Computed values

* amorphous indium gallium zinc oxide with an atomic ratio of In:Ga:Zn = 2:1:1, Ga atom (bonded to 4 O; 2.76 Å from the defect) at an O vacancy holding two H (charge 0; as two H on metals; the missing O was bonded to 1 In, 1 Ga and 1 Zn; nearest metals Zn at 1.5 Å, Ga at 2.0 Å, In at 2.2 Å, Ga at 2.8 Å and Zn at 3.7 Å): LAK on r2SCAN geometries (remark: such values missed their lab check; a learned potential made the glass) ⁷¹Ga quadrupolar coupling constant C_Q 22.4 MHz
* gaseous AlH(CF3)⁻, singlet, anion of: hydrido(trifluoromethyl)aluminium: ωB97X-D3(BJ) internuclear separation R(Al–H) 1.676 Å, internuclear separation R(Al–C) 2.138 Å, angle subtended at Al by C and H 89 °
* wurtzite GaN:Sc with 33.3% cation substitution and Sc columns running along the c axis, stress-free, Ga32Sc16N48 cell, uniform polarization reversal through the layered hexagonal structure: HSE06 on r2SCAN+rVV10 geometries calculated E_g (at the transition state) 2.7 eV
* gaseous NbO(OMe)⁺, doublet, cation of: methoxooxoniobium: ωB97X-D3(BJ) distance from the Nb centre to the nearest ligand O atom 1.657 Å, longest center-to-ligand Nb–O distance 1.806 Å, bond angle ∠(O–Nb–O) 107 °
* gaseous ReI4, name: rhenium tetraiodide: PBE0-D3(BJ)//ωB97X-D3(BJ) (remark: not checked against measurements) IP_vert 7.54 eV, IP_ad 7.32 eV, EA (adiabatic) 3.34 eV
* Kr + Rb system (two neutral atoms in free space), lowest electronic state found, classical scattering by the repulsive part of the potential, by centre-of-mass energy: scalar-relativistic r2SCAN (remark: not checked against measurements) elastic momentum-transfer cross section Q_m at 100 eV 5.29 Å², elastic momentum-transfer cross section Q_m at 300 eV 3.02 Å², elastic momentum-transfer cross section Q_m at 1000 eV 1.53 Å², elastic momentum-transfer cross section Q_m at 3000 eV 0.802 Å²
* H at the grain boundary of a Σ7 (321)[-111] symmetric tilt bicrystal of fcc Cu, interstitial, 4.18 solute atoms per nm²: r2SCAN minimum H-Cu distance 1.69 Å, Bader-analysis charge state of the hydrogen solute (negative = electrons gained) -0.28 e, segregation-induced normal expansion of the grain boundary, relative to the undecorated boundary 0.06 Å
* V2N in P-31m, Cu on N's site, the lowest of the inequivalent sites, rich limits set by the pure elements or spontaneous vacancies, ignoring other compounds: RPBE on r2SCAN geometries (remark: not checked against measurements) Cu impurity formation energy in the V-rich limit, referenced to bulk Cu 3.54 eV, Cu impurity formation energy in the N-rich limit, referenced to bulk Cu 6.08 eV
* w-aluminium nitride, Ta substitutional on Al, neutral, 2 unpaired electrons: r2SCAN on-site spring constant k_min of tantalum in the most compliant direction 12.9 eV/Å², on-site force constant of Ta along the intermediate principal axis 31.6 eV/Å², on-site IFC of Ta (stiffest axis) 31.6 eV/Å²
* titanium disilicide in Fddd, No. 70, (110) slab, outer planes as cut: Si2/Ti2/Si2/Si2 at depths of 0.0/0.7/1.4/2.1 Å, axes: 4.8 × 8.3 × 8.5 Å: r2SCAN+rVV10//rev-vdW-DF2 (remark: not checked against measurements) specific surface energy 2.5 J/m2
* the reaction Rh(C2H4)2* → Rh(C2H4)* + C2H4* on Rh(211): RPBE//rev-vdW-DF2 (remark: a pose with a barely broken bond is lower; the barrier may be too low, as DFT didn't follow the whole path; an earlier saddle may be higher) E_a from the adsorbed reactant 0.56 eV
* Si(100)-(2×1), with one H on each dimer atom, Si atom (in H2ISi; bonded to 2 H and I, and to Si of the surface) of the adsorbed product of the step Si-H* + SiH2I2 → Si-SiH2I* + HI, coverage 0.85 per nm²: PBEsol ΔSCF on r2SCAN+rVV10 geometries (remark: its lab check passed, but had no case like this; the product may have lower forms) E_B(Si 2p3/2) (adsorbate-free surface E_vac = 0, calibrated to one experimental line) 105.34 eV, silicon 2p3/2 core-electron binding energy shift (ΔCEBE) from the same level in the substrate 1.35 eV